Calculated properties

Si(100)-(2×1) surface with all dimers doubly occupied by F (one per dimer atom), one impact of a neutral 5 eV F atom, incident along the normal, on a line that passes 1.31 Å from Si 2.5 Å below the top and 0.63 Å from Si 3.9 Å below the top, slab at 0 K, depths below the host's highest atom, negative above it by r2SCAN molecular dynamics (remark: one trajectory, not a mean) -> instantaneous depth of the bombarding particle 50.8 fs into the trajectory 0.31 Å, instantaneous depth of the bombarding particle 58.3 fs into the trajectory 0.93 Å, instantaneous depth of the bombarding particle 68.8 fs into the trajectory 1.73 Å, instantaneous depth of the bombarding particle 87.8 fs into the trajectory 2.61 Å, instantaneous depth of the bombarding particle 175.2 fs into the trajectory 3.54 Å, instantaneous depth of the bombarding particle 259.2 fs into the trajectory 3.44 Å
bare W(110), one impact of a neutral 75 eV Ar atom, incident along the normal, aimed at a point 0.1 Å from the middle of the widest gap between the top atoms, on a line that passes 1.57 Å from W at the top and 1.73 Å from W at the top, slab at 0 K, depths below the host's highest atom, negative above it by r2SCAN molecular dynamics (remark: one trajectory, not a mean) -> instantaneous depth of the bombarding particle 0.7 fs into the trajectory -3.97 Å, instantaneous depth of the bombarding particle 4.1 fs into the trajectory -3.32 Å, instantaneous depth of the bombarding particle 7.5 fs into the trajectory -2.67 Å, instantaneous depth of the bombarding particle 11 fs into the trajectory -2.02 Å, instantaneous depth of the bombarding particle 14.4 fs into the trajectory -1.37 Å, instantaneous depth of the bombarding particle 18.1 fs into the trajectory -0.73 Å
hydroxylated α-Al2O3(0001), with 15.3 bridging OH per nm², one impact of a neutral 25 eV Ar atom, incident along the normal, on a line that passes 1.44 Å from H 0.8 Å above the top and 0.95 Å from O at the top, slab at 0 K, depths below the host's highest atom, negative above it by r2SCAN molecular dynamics (remark: one trajectory, not a mean) -> instantaneous depth of the bombarding particle 1.2 fs into the trajectory -3.42 Å, instantaneous depth of the bombarding particle 7.1 fs into the trajectory -2.77 Å, instantaneous depth of the bombarding particle 13 fs into the trajectory -2.13 Å, instantaneous depth of the bombarding particle 19 fs into the trajectory -1.50 Å, instantaneous depth of the bombarding particle 22.8 fs into the trajectory -1.16 Å, instantaneous depth of the bombarding particle 26.9 fs into the trajectory -0.84 Å
adsorbate-free Mo(110), one impact of a neutral 25 eV He atom, incident along the normal, aimed at a point 0.1 Å from the highest Mo atom, on a line that passes 0.10 Å from Mo at the top and 1.47 Å from Mo 2.1 Å below the top, slab at 0 K, depths below the host's highest atom, negative above it by r2SCAN molecular dynamics (remark: one trajectory, not a mean) -> instantaneous depth of the bombarding particle 11.8 fs into the trajectory -1.74 Å, instantaneous depth of the bombarding particle 13.8 fs into the trajectory -2.38 Å, instantaneous depth of the bombarding particle 15.9 fs into the trajectory -3.01 Å
fluorinated monoclinic HfO2(-111), with 18.3 F per nm², one impact of a neutral 75 eV Ar atom, incident along the normal, on a line that passes 1.14 Å from F 1.0 Å above the top and 1.30 Å from Hf 0.5 Å below the top, slab at 0 K, depths below the host's highest atom, negative above it by r2SCAN molecular dynamics (remark: one trajectory, not a mean) -> instantaneous depth of the bombarding particle 0.7 fs into the trajectory -4.00 Å, instantaneous depth of the bombarding particle 4.1 fs into the trajectory -3.35 Å, instantaneous depth of the bombarding particle 7.5 fs into the trajectory -2.70 Å, instantaneous depth of the bombarding particle 11 fs into the trajectory -2.05 Å, instantaneous depth of the bombarding particle 14.7 fs into the trajectory -1.41 Å, instantaneous depth of the bombarding particle 18.8 fs into the trajectory -0.79 Å
adsorbate-free TiN(100), one impact of a neutral 25 eV Xe atom, incident along the normal, on a line that passes 1.08 Å from N at the top and 1.12 Å from Ti 0.2 Å below the top, slab at 0 K, depths below the host's highest atom, negative above it by r2SCAN molecular dynamics (remark: one trajectory, not a mean) -> instantaneous depth of the bombarding particle 1.3 fs into the trajectory -4.32 Å, instantaneous depth of the bombarding particle 11.6 fs into the trajectory -3.70 Å, instantaneous depth of the bombarding particle 22.3 fs into the trajectory -3.05 Å, instantaneous depth of the bombarding particle 33.1 fs into the trajectory -2.40 Å, instantaneous depth of the bombarding particle 44.4 fs into the trajectory -1.76 Å, instantaneous depth of the bombarding particle 55 fs into the trajectory -1.26 Å
freestanding monolayer h-BN, one impact of a neutral 25 eV H atom, incident along the normal, aimed at a point 0.1 Å from the highest B atom, on a line that passes 0.10 Å from B at the top and 1.38 Å from N at the top, slab at 0 K, depths below the host's highest atom, negative above it by r2SCAN molecular dynamics (remark: one trajectory, not a mean) -> instantaneous depth of the bombarding particle 0.1 fs into the trajectory -2.81 Å, instantaneous depth of the bombarding particle 1 fs into the trajectory -2.18 Å, instantaneous depth of the bombarding particle 2 fs into the trajectory -1.55 Å, instantaneous depth of the bombarding particle 2.9 fs into the trajectory -0.92 Å, instantaneous depth of the bombarding particle 3.8 fs into the trajectory -0.51 Å, instantaneous depth of the bombarding particle 4.6 fs into the trajectory -0.72 Å
α-cristobalite SiO2(101) with 4.9 single silanols per nm², one impact of a neutral 50 eV Ar atom, incident along the normal, aimed at a point 0.1 Å from the highest Si atom, on a line that passes 0.87 Å from O at the top and 1.68 Å from H 0.1 Å above the top, slab at 0 K, depths below the host's highest atom, negative above it by r2SCAN molecular dynamics (remark: one trajectory, not a mean) -> instantaneous depth of the bombarding particle 27.4 fs into the trajectory 0.18 Å, instantaneous depth of the bombarding particle 37 fs into the trajectory 0.44 Å, instantaneous depth of the bombarding particle 65.1 fs into the trajectory 0.04 Å, instantaneous depth of the bombarding particle 91.9 fs into the trajectory -0.52 Å, instantaneous depth of the bombarding particle 133.4 fs into the trajectory -1.55 Å, instantaneous depth of the bombarding particle 161 fs into the trajectory -2.30 Å
adsorbate-free Ru(0001), one impact of a neutral 25 eV Ar atom, incident along the normal, on a line that passes 1.49 Å from Ru at the top and 1.54 Å from Ru at the top, slab at 0 K, depths below the host's highest atom, negative above it by r2SCAN molecular dynamics (remark: one trajectory, not a mean) -> instantaneous depth of the bombarding particle 36.4 fs into the trajectory -0.53 Å, instantaneous depth of the bombarding particle 74.8 fs into the trajectory -0.90 Å, instantaneous depth of the bombarding particle 95.2 fs into the trajectory -1.56 Å, instantaneous depth of the bombarding particle 113.2 fs into the trajectory -2.21 Å, instantaneous depth of the bombarding particle 147.4 fs into the trajectory -3.51 Å, instantaneous depth of the bombarding particle 164.4 fs into the trajectory -4.15 Å
bare Si0.5Ge0.5(100), with buckled dimers (p(2×2)), one impact of a neutral 50 eV Ar atom, incident at 55° from the normal, on a line that passes 0.66 Å from Si 3.0 Å below the top and 1.91 Å from Si 1.8 Å below the top, slab at 0 K, depths below the host's highest atom, negative above it by r2SCAN molecular dynamics (remark: one trajectory, not a mean) -> instantaneous depth of the bombarding particle 0.8 fs into the trajectory -2.14 Å, instantaneous depth of the bombarding particle 5 fs into the trajectory -1.77 Å, instantaneous depth of the bombarding particle 9.2 fs into the trajectory -1.39 Å, instantaneous depth of the bombarding particle 13.4 fs into the trajectory -1.02 Å, instantaneous depth of the bombarding particle 17.6 fs into the trajectory -0.65 Å, instantaneous depth of the bombarding particle 21.8 fs into the trajectory -0.29 Å
structurally reorganized variant of NH2- and NH-bearing amorphous Si3N4, one impact of a neutral 25 eV O atom, incident along the normal, on a line that passes 1.12 Å from N 4.2 Å below the top and 0.41 Å from Si 5.2 Å below the top, slab at 0 K, depths below the host's highest atom, negative above it by r2SCAN molecular dynamics (remark: one trajectory, not a mean; a learned potential made the glass) -> instantaneous depth of the bombarding particle 22.2 fs into the trajectory 2.89 Å, instantaneous depth of the bombarding particle 25.7 fs into the trajectory 3.52 Å, instantaneous depth of the bombarding particle 31.1 fs into the trajectory 4.28 Å, instantaneous depth of the bombarding particle 37 fs into the trajectory 4.39 Å, instantaneous depth of the bombarding particle 65.2 fs into the trajectory 4.81 Å, instantaneous depth of the bombarding particle 123.9 fs into the trajectory 4.61 Å